{"formula": "AgSrZn", "sg": "Pnma", "xc": "r2SCAN", "width of hyperbolic range [eV]": 0.00, "mean interband ε2 from 800 to 2500 nm": 31}
{"formula": "Au4La3Y", "sg": "P4/mmm", "xc": "r2SCAN", "width of hyperbolic range [eV]": 0.00, "mean interband ε2 from 800 to 2500 nm": 27}
{"formula": "ScNiPt4Ga2", "sg": "P4/mmm", "xc": "r2SCAN", "width of hyperbolic range [eV]": 0.00, "mean interband ε2 from 800 to 2500 nm": 35}
{"formula": "CNNb4Sn2", "sg": "P-3m1", "xc": "r2SCAN", "width of hyperbolic range [eV]": 0.00, "mean interband ε2 from 800 to 2500 nm": 38}
{"formula": "GeMgPt", "sg": "Pnma", "xc": "r2SCAN", "width of hyperbolic range [eV]": 0.00, "mean interband ε2 from 800 to 2500 nm": 40}
{"formula": "Mg5Rh3", "sg": "Cmmm", "xc": "r2SCAN", "width of hyperbolic range [eV]": 0.00, "mean interband ε2 from 800 to 2500 nm": 48}
{"formula": "CaRh5Zr4", "sg": "P4/mmm", "xc": "r2SCAN", "width of hyperbolic range [eV]": 0.00, "mean interband ε2 from 800 to 2500 nm": 34}
{"formula": "Ni5SnGe", "sg": "P4/mmm", "xc": "r2SCAN", "width of hyperbolic range [eV]": 0.00, "mean interband ε2 from 800 to 2500 nm": 62}
{"formula": "CuLa4Zn3", "sg": "P4/mmm", "xc": "r2SCAN", "width of hyperbolic range [eV]": 0.00, "mean interband ε2 from 800 to 2500 nm": 30}
{"formula": "C2PSiV4", "sg": "P-6m2", "xc": "r2SCAN", "width of hyperbolic range [eV]": 0.00, "mean interband ε2 from 800 to 2500 nm": 30}
{"formula": "ScMg3In4", "sg": "I4/mmm", "xc": "r2SCAN", "width of hyperbolic range [eV]": 0.00, "mean interband ε2 from 800 to 2500 nm": 51}
{"formula": "Ag3In3Sr", "sg": "Pmmn", "xc": "r2SCAN", "width of hyperbolic range [eV]": 0.00, "mean interband ε2 from 800 to 2500 nm": 52}
{"formula": "AuBaIn5", "sg": "P4/mmm", "xc": "r2SCAN", "width of hyperbolic range [eV]": 0.00, "mean interband ε2 from 800 to 2500 nm": 50}
{"formula": "Al2GaMg2", "sg": "Cmmm", "xc": "r2SCAN", "width of hyperbolic range [eV]": 0.00, "mean interband ε2 from 800 to 2500 nm": 52}
{"formula": "CaLa4Mg2", "sg": "R-3m", "xc": "r2SCAN", "width of hyperbolic range [eV]": 0.00, "mean interband ε2 from 800 to 2500 nm": 43}
{"formula": "AgBaZn3", "sg": "Fmm2", "xc": "r2SCAN", "width of hyperbolic range [eV]": 0.00, "mean interband ε2 from 800 to 2500 nm": 49}